Task: estimate the r2SCAN+rVV10 result for Li3BiI6 in C2.
Answer: atomic volume 33.3 Å3/atom

Q: What does DFT (r2SCAN) give for PbY3O6 in R-3?
A: The atomic volume is 15.4 Å3/atom.